Simulation summary

Al$_{2}$GeMn in Cmcm, (010) in-plane biaxial strain of +3%; r²SCAN; magnetic moment: 0.14 μB per atom